Calculated properties

Within DFT (r2SCAN), Sc2Pd3Sn2 [R3m, rhombohedral] is found to have a phonon-limited in-plane resistivity ρ_ab at 300 K of 62.43 μΩ·cm, a ρ_c (phonon-limited, 300 K) of 71.04 μΩ·cm, a λ of 0.706 and an electron mean free path at 300 K of 2.740 nm.

Within DFT (r2SCAN), MoIrNiZn [I-4m2] is found to have a phonon-limited in-plane resistivity ρ_ab at 300 K of 24.61 μΩ·cm, a ρ_c (phonon-limited, 300 K) of 55.71 μΩ·cm, a λ of 0.377 and an electron mean free path at 300 K of 4.204 nm.

Ni2In3 [P-3m1, trigonal] was studied in DFT-PBEsol, where its phonon-limited in-plane resistivity ρ_ab at 300 K equals 6.424 μΩ·cm, its ρ_c (phonon-limited, 300 K) equals 9.448 μΩ·cm, its λ equals 0.158 and its electron mean free path at 300 K equals 20.96 nm.

Within DFT (r2SCAN), Zr4MgSn [I422, tetragonal] is found to have a phonon-limited in-plane resistivity ρ_ab at 300 K of 106.1 μΩ·cm, a ρ_c (phonon-limited, 300 K) of 60.67 μΩ·cm, a λ of 0.439 and an electron mean free path at 300 K of 2.598 nm.

CoIrSi4 [R-3m, rhombohedral] was studied in DFT (r2SCAN), where its phonon-limited in-plane resistivity ρ_ab at 300 K equals 20.24 μΩ·cm, its ρ_c (phonon-limited, 300 K) equals 40.25 μΩ·cm, its λ equals 0.775 and its electron mean free path at 300 K equals 5.274 nm.

Within DFT (r2SCAN), BaIrNiAu [R3m, rhombohedral] (lattice parameters set to BaIrNiCu values) is found to have a phonon-limited in-plane resistivity ρ_ab at 300 K of 14.29 μΩ·cm, a ρ_c (phonon-limited, 300 K) of 47.45 μΩ·cm, a λ of 0.183 and an electron mean free path at 300 K of 15.34 nm.

Pd5In [R32] (on the lattice of Ag5In) was studied in DFT-PBEsol, where its phonon-limited in-plane resistivity ρ_ab at 300 K equals 12.31 μΩ·cm, its ρ_c (phonon-limited, 300 K) equals 24.22 μΩ·cm, its λ equals 0.207 and its electron mean free path at 300 K equals 9.620 nm.

RhAl5 [I4/mcm, tetragonal] was studied in DFT (r2SCAN), where its phonon-limited in-plane resistivity ρ_ab at 300 K equals 41.52 μΩ·cm, its ρ_c (phonon-limited, 300 K) equals 48.46 μΩ·cm, its λ equals 0.377 and its electron mean free path at 300 K equals 6.658 nm.

TiRuAl [P-62m] was studied in DFT-PBEsol (remark: doubtful), where its phonon-limited in-plane resistivity ρ_ab at 300 K equals 231.8 μΩ·cm, its ρ_c (phonon-limited, 300 K) equals 118.4 μΩ·cm, its λ equals 1.396 and its electron mean free path at 300 K equals 1.040 nm.

Within DFT (r2SCAN), Ag2Cu5Al [I4/mmm, tetragonal] is found to have a phonon-limited in-plane resistivity ρ_ab at 300 K of 4.565 μΩ·cm, a ρ_c (phonon-limited, 300 K) of 4.759 μΩ·cm, a λ of 0.229 and an electron mean free path at 300 K of 20.50 nm.

body-centered cubic molybdenum ((111) biaxial strain, ε = +0.8%) was studied in DFT-PBEsol, where its phonon-limited in-plane resistivity ρ_ab at 300 K equals 5.460 μΩ·cm, its ρ_c (phonon-limited, 300 K) equals 5.432 μΩ·cm, its λ equals 0.432 and its electron mean free path at 300 K equals 12.50 nm. When Mo (bcc, Im-3m) is measured, the electron–phonon coupling constant is 0.41 (by McMillan's formula, Coulomb pseudopotential taken as 0.13). When unstrained Mo (Im-3m) is measured, the resistivity is 5 μΩ cm. When unstrained Mo (bcc, Im-3m) is measured, the resistivity is 5.3 μΩ cm (bulk).

Pd3S2 [R32, rhombohedral] was studied in DFT (r2SCAN), where its phonon-limited in-plane resistivity ρ_ab at 300 K equals 34.46 μΩ·cm, its ρ_c (phonon-limited, 300 K) equals 32.16 μΩ·cm, its λ equals 0.301 and its electron mean free path at 300 K equals 7.077 nm.